DFT results

crystal, symmetry, system, theory, remark, result
the gas-phase dissociative electron attachment e⁻ + SiF2I2 → SiF2I⁻ + I, -, -, B2GP-PLYP-D3(BJ)//ωB97X-D3(BJ), not checked against measurements, thermodynamic energy threshold E_thr at 0 K 0.35 eV
the gas-phase dissociation C2H5I⁺ → CH2I⁺ + CH3, -, parent molecule: iodoethane, ωB97M-V//ωB97X-D3(BJ), not checked against measurements, dissociation energy at 0 K 3.05 eV
gaseous Mo(allyl)2⁻, -, "quartet, anion of: bis(allyl)molybdenum", B2GP-PLYP-D3(BJ)//ωB97X-D3(BJ), a ground state's spin is unsure, relative electronic energy of the doublet state (quartet = 0) -0.05 eV
a-Ta2O5 (4.7 OH/nm²), -, "tetrakis(dimethylamido)hafnium adsorbed on a full inhibitor layer of ethanol (bound by EtOH + OH* → C2H5O* + H2O; 4.7 per nm²), less one molecule per cell,, 1.27 nm² cell, gas at 10 Pa", transition-state theory on rev-vdW-DF2//r²SCAN+rVV10, not checked against measurements; one patch of a glass that a learned potential made; the slab has a lower form; with estimated vibrations, "log10 θ_mol,eq (fractional, non-reactive) at 250 °C -7.2"
gaseous Zn(OH)2, -, name: dihydroxozinc, B2GP-PLYP-D3(BJ)//ωB97X-D3(BJ), not checked against measurements, vertical ionization potential 11.27 eV; IE_ad 10.94 eV; adiabatic electron affinity E_ea 0.20 eV; first VDE of the corresponding monoanion 1.36 eV
Lu4Ru7Ge6, Im-3m, r2SCAN structure, r²SCAN+SOC + Boltzmann transport with a constant mean free path, not checked against measurements, "orbital MR (B ⊥ I, Bλ = 100 T nm, three-axis average) 2.7 %; orbital MR (B ⊥ I, Bλ = 1000 T nm, three-axis average) 70 %; longitudinal orbital magnetoresistance Δρ/ρ at Bℓ = 100 T nm, averaged over three axes 1.5 %; longitudinal orbital magnetoresistance Δρ/ρ at Bℓ = 1000 T nm, averaged over three axes 16 %"
"cerium-doped Hf0.5Zr0.5O2 in the polar Pca2_1 phase, Ce on 6.25% of cation sites", -, "(001) film at 0% biaxial strain, one quasi-random Hf15Zr15Ce2O64 cell, uniform polarization reversal with the polar and spacer layers swapping roles", DFT-LDA, the same calculation in r2SCAN+rVV10 missed its lab check; real films switch at far lower fields, "intrinsic coercive field for forward switching, from the steepest slope of the energy path 11.7 MV/cm; backward intrinsic coercive field (maximum-slope estimate from the switching path) 11.6 MV/cm"
a-SiO2 (4.1 OH/nm²), -, "reaction OH* + Hacac → acac* + H2O (Hacac = acetylacetone (enol)), 1.45 nm² cell, gas at 10 Pa", transition-state theory on r²SCAN+rVV10, this method missed its lab check on sticking probabilities; a higher saddle may lie on the way; one patch of a glass that a learned potential made; the slab has a lower form, "Arrhenius activation energy E_a with the adsorbed state as initial state, T = 250 °C 1.34 eV; log10 A (s⁻¹), reaction from the adsorbed state, 250 °C 11.8; decadic logarithm of the rate coefficient in s⁻¹ for reaction out of the adsorbed state at 250 °C -1.1; log10 k_r (reverse reaction, k_r in s⁻¹) at 250 °C 9.7; base-10 logarithm of the reactive sticking coefficient, 250 °C -9.0"
In at the Σ5 (310)[001] symmetric tilt grain boundary in fcc Cu, -, "substituting for Cu 2.1 Å from the boundary plane, one solute atom per 0.81 nm²", r2SCAN meta-GGA, this method missed its lab check, segregation energy from substitutional solution in bulk copper (negative when the solute is bound) -0.29 eV
amorphous Al2O3 on amorphous In3GaZn2O8, -, Zn atom (bonded to 3 O at 1.94 to 2.00 Å and 1 In at 2.75 Å; 2.1 Å from the defect's centre; 1.5 Å into the amorphous In3GaZn2O8 from the interface) at an O vacancy with added 2 H (charge +2; 2.0 Å into the amorphous In3GaZn2O8 from the interface) in a stack, HSE06 ΔSCF, atoms' shifts narrowly missed their lab check; one small model of the interface; includes a wider rearrangement of the stack; the passivant doesn't stay bonded at the defect, Zn 2p core-level shift (CLS) referenced to the same atom in the defect-free cell 0.53 eV
reaction Mo(N(CH3)2)4* → Mo(CH3NCH2)(N(CH3)2)3* + H* on Si-terminated hexagonal MoSi2(10-11), -, -, rev-vdW-DF2, this method puts whole depositions too far uphill, Δ_rE for separately adsorbed species -0.44 eV
hydroxyl-terminated bixbyite In2O3(111) (3.4 bridging OH nm⁻²) with an additional 3.4 HCl nm⁻² adsorbed, -, 1.78 nm² cell, rev-vdW-DF2//r²SCAN+rVV10, "a rebuilt layer, which a real surface needn't reach", "vacuum-level shift ΔE_vac from the unmodified surface, with the slab-interior potential as reference 1.45 eV"
gas-phase ion-pair formation e⁻ + CaMe → Ca⁺ + CH3⁻ + e⁻, -, -, PBE0-D3(BJ)//ωB97X-D3(BJ), not checked against measurements, thermodynamic energy threshold E_thr at 0 K 7.68 eV
tetragonal zirconia, -, C-on-O substitution (C(O)), DD-RSH-CAM, an unsure finite-size correction, transition level (6+/2-) above E_v 4.11 eV; transition level (6+/2-) below E_c 2.56 eV
the gas-phase oxidative addition Ir(acac)(CO)2 + CH3OH → IrH(CH3O)(acac)(CO)2, -, acac: acetylacetonate, transition-state theory with Eckart tunneling on r²SCAN-D4//ωB97X-D3(BJ), the same calculation in ωB97M-V missed its lab check on rates; may be far slower at low pressure, "log10 k at 100 °C (high-pressure limit, k in cm³ molecule⁻¹ s⁻¹) -33.8; log10 k at 200 °C (high-pressure limit, k in cm³ molecule⁻¹ s⁻¹) -29.8; log10 k at 300 °C (high-pressure limit, k in cm³ molecule⁻¹ s⁻¹) -27.1; log10 k at 400 °C (high-pressure limit, k in cm³ molecule⁻¹ s⁻¹) -25.1"
solid Co(C8H5F3NO)3 (C8H5F3NO has SMILES [O-]C(=Cc1ccccn1)C(F)(F)F), -, "molecular crystal, space group P21/c, 4 formula units per primitive cell", PBE0-D4//rev-vdW-DF2, the same calculation in rev-vdW-DF2 missed its lab check on differences between like compounds, "magnitude of the static lattice energy (vibrations neglected) 150.8 kJ mol⁻¹; enthalpy of sublimation at 298 K, estimated as the static sublimation energy minus 2RT 145.9 kJ mol⁻¹; ΔE_disp (D4 part of the static sublimation energy) 155.1 kJ mol⁻¹"
amorphous In-Ga-Zn oxide (In:Ga:Zn = 1:4:1), -, "O atom (bonded to 2 In and 2 Ga; 3.58 Å from the defect) at an O vacancy holding two H (charge +2; as one H on metal and a hydroxyl; the missing O was bonded to 1 In and 2 Ga; nearest metals Ga at 1.6 Å, Ga at 2.0 Å, In at 2.6 Å, Ga at 3.2 Å and Ga at 3.3 Å)", r2SCAN meta-GGA, such values missed their lab check; a learned potential made the glass, ¹⁷O quadrupolar coupling constant C_Q 1.62 MHz; asymmetry η_Q of the quadrupole coupling tensor 0.82
a-In–Ga–Zn–O with cation ratio In:Ga:Zn = 2:1:1, -, "H atom (of a hydroxyl; nearest O at 0.967 and 2.56 Å; its O has In at 2.17 Å (which has 6 O), In at 2.25 Å (6 O), In at 2.29 Å (6 O)) at interstitial H (charge +1; as a hydroxyl; nearest metals In at 2.7 Å, In at 2.7 Å, In at 2.8 Å, In at 3.2 Å and Ga at 3.4 Å)", LAK on r²SCAN geometries, "such values missed their lab check, which had only other elements; a learned potential made the glass", ²H quadrupolar coupling constant (C_Q) 0.300 MHz; asymmetry η_Q of the quadrupole coupling tensor 0.02
Ta substituting for Cu at the (101)[010] symmetric tilt grain boundary in θ-CuAl2, -, 1.08 solute atoms per nm², r²SCAN + Landauer transport, this method missed its lab check on pure metals' clean boundaries; a lower structure of the clean boundary exists; may not be converged, solute-induced increase in specific grain boundary resistance 0.237 fΩ m²; AR 0.906 fΩ m²; average reflection probability R 47.0 %; Landauer conductance per unit area 0.5185 ×10¹⁵ S/m²
isolated neutral He–Zn atom pair, -, "lowest electronic state found, relative to the separate atoms", scalar-relativistic LDA, not checked against measurements, V(r = 1.2 Å) 5.286 eV; V(r = 1.3 Å) 3.708 eV; V(r = 1.4 Å) 2.672 eV; V(r = 1.5 Å) 1.964 eV; V(r = 1.6 Å) 1.461 eV; V(r = 1.8 Å) 0.818 eV
polar tetragonal (P4mm) KNbO3(001) slab between the (001) faces of two short-circuited gold electrodes, -, "17 cation planes thick, ending in KO, fcc Au strained to fit the film, abrupt single-domain model", TASK on r²SCAN+rVV10 geometries, "not checked against measurements; a band edge is near the Fermi level in r2SCAN+rVV10, so carriers may spill into the film", internal electric field along the film normal (positive along the polarization) -1.4 MV/cm
tetragonal polymorph of Hf0.5Zr0.5O2 (P42/nmc), -, "clamped to the polar phase's (111) plane at -2% biaxial strain, in its own lowest orientation, one quasi-random Hf16Zr16O64 cell", GGA-PBEsol, "not checked against measurements; the tetragonal cell is distorted, and is tetragonal only on average", mean electronic dielectric constant 5.19
gaseous MoI4, -, name: molybdenum tetraiodide, CCSD(T)//ωB97X-D3(BJ), not checked against measurements, vertical ionization potential 7.70 eV; IE_ad 7.84 eV; adiabatic electron affinity E_ea 3.01 eV
gas-phase silyl group transfer between Al(CH3)3 and SiHCl3 producing Al(SiCl3)(CH3)2 and CH4, -, -, ωB97M-V//ωB97X-D3(BJ), not checked against measurements, 298 K reaction enthalpy -11.1 kJ mol⁻¹; Gibbs free energy change for the reaction at 100 °C and 1 bar -4.6 kJ mol⁻¹; Gibbs free energy change for the reaction at 200 °C and 1 bar -2.0 kJ mol⁻¹; Gibbs free energy change for the reaction at 300 °C and 1 bar 0.9 kJ mol⁻¹; Gibbs free energy change for the reaction at 400 °C and 1 bar 3.9 kJ mol⁻¹